DFT results

formula	symmetry	case	theory	remark	result
β-Si3N4	P63/m	Ir on Si's site, net spin 2 μB at charge -1 and 1 μB at charge -2	r2SCAN	the spin is unsure	configuration-coordinate difference ΔQ between the q = -1 and q = -2 equilibrium geometries 4.52 amu^½ Å; largest atomic displacement between the -1 and -2 charge states 0.36 Å
m-HfO2	-	Os at the Hf position (OsHf), total magnetic moment 2 μB for q = +2 and 3 μB for q = +1	HSE06	-	configuration-coordinate difference ΔQ between the q = +2 and q = +1 equilibrium geometries 4.68 amu^½ Å; largest atomic displacement between the +2 and +1 charge states 0.46 Å
corundum (Al2O3)	-	Pd at the Al position (PdAl), total magnetic moment 0 μB for q = +1 and 1 μB for q = 0	HISS	-	configuration-coordinate difference ΔQ between the q = +1 and q = 0 equilibrium geometries 1.41 amu^½ Å; largest atomic displacement between the +1 and 0 charge states 0.16 Å
ordered Hf0.5Zr0.5O2	Pc	W at the Hf position (WHf), total magnetic moment 0 μB for q = +2 and 1 μB for q = +1	HISS	-	configuration-coordinate difference ΔQ between the q = +2 and q = +1 equilibrium geometries 1.90 amu^½ Å; largest atomic displacement between the +2 and +1 charge states 0.14 Å
monoclinic Ga2O3	-	As at the O position (AsO), O sublattice position coordinated by 4 Ga atoms, mean separation 2.01 Å, total spin magnetization 1 μB (charge state +4), 0 μB (charge state +3)	r2SCAN	it has rearranged away from the named sites; one charge is never the lowest (negative U); an unsure charge correction	configuration-coordinate difference ΔQ between the q = +4 and q = +3 equilibrium geometries 7.01 amu^½ Å; largest atomic displacement between the +4 and +3 charge states 0.71 Å
Si	-	Mn on a lattice site (MnSi), total magnetic moment 4 μB for q = -1 and 5 μB for q = -2	DD-r²SCAN	-	configuration-coordinate difference ΔQ between the q = -1 and q = -2 equilibrium geometries 1.49 amu^½ Å; largest atomic displacement between the -1 and -2 charge states 0.08 Å
InP	-	Ga at the P position (GaP), total magnetic moment 1 μB for q = -1 and 0 μB for q = -2	HISS	-	configuration-coordinate difference ΔQ between the q = -1 and q = -2 equilibrium geometries 2.86 amu^½ Å; largest atomic displacement between the -1 and -2 charge states 0.12 Å
4H-SiC	P63mc	W at the Si position (WSi), Si_k site, net magnetic moment 0 μB when the charge is +2 and 1 μB when it is +1	DD-r²SCAN	-	configuration-coordinate difference ΔQ between the q = +2 and q = +1 equilibrium geometries 0.67 amu^½ Å; largest atomic displacement between the +2 and +1 charge states 0.05 Å
AlN	-	Ge at the N position (GeN), total magnetic moment 3 μB for q = +2 and 2 μB for q = +1	HSE06	-	configuration-coordinate difference ΔQ between the q = +2 and q = +1 equilibrium geometries 1.73 amu^½ Å; largest atomic displacement between the +2 and +1 charge states 0.14 Å
hydrogen interstitial close to the amorphous Al2O3/amorphous In3GaZn2O8 interface	-	distance to interface 1 = 5.8 Å, in a-Al2O3, CN(O) = 1 at q = +1, CN(Al) = 2 at q = -1	HSE06	one site in one model; one charge is only metastable; its depth differs with its charge; this method missed its lab check; includes rebonding	configuration-coordinate difference ΔQ between the +1 and -1 charge states 9.8 amu^½ Å
α-quartz SiO2	P3221	Cd on Si's site, net spin 1 μB at charge -1 and 0 μB at charge -2	HISS	-	configuration-coordinate difference ΔQ between the q = -1 and q = -2 equilibrium geometries 5.87 amu^½ Å; largest atomic displacement between the -1 and -2 charge states 0.45 Å
rutile TiO2	P42/mnm	Ag at the Ti position (AgTi), total spin moment of 0 μB in the -1 charge state and 1 μB in the -2 charge state, with a metastable structure in the -2 charge state	HSE06	the spin is unsure; depends on the cell's size	configuration-coordinate difference ΔQ between the q = -1 and q = -2 equilibrium geometries 3.35 amu^½ Å; largest atomic displacement between the -1 and -2 charge states 0.27 Å
CuAu-type In0.5Ga0.5As	-	Pt at the Ga position (PtGa), total magnetic moment 1 μB for q = 0 and 0 μB for q = -1	HSE06	-	configuration-coordinate difference ΔQ between the q = 0 and q = -1 equilibrium geometries 4.09 amu^½ Å; largest atomic displacement between the 0 and -1 charge states 0.19 Å
H interstitial close to the Si(111)/SiO2 interface	-	distance to interface 2 = 5.3 Å, in a-SiO2, CN(O) = 1 at q = +1, CN(Si) = 1 at q = -1	HSE06	one site in one model; this method missed its lab check; includes rebonding	configuration-coordinate difference ΔQ between the +1 and -1 charge states 8.5 amu^½ Å
bixbyite In2O3	-	vacancy on the O sublattice (VO), total magnetic moment 0 μB for q = +2 and 1 μB for q = +1	HISS	-	configuration-coordinate difference ΔQ between the q = +2 and q = +1 equilibrium geometries 2.74 amu^½ Å; largest atomic displacement between the +2 and +1 charge states 0.13 Å
Ge	-	interstitial C (C(i)), total magnetic moment 1 μB for q = +1 and 0 μB for q = 0	HISS	the spin is unsure	configuration-coordinate difference ΔQ between the q = +1 and q = 0 equilibrium geometries 1.68 amu^½ Å; largest atomic displacement between the +1 and 0 charge states 0.13 Å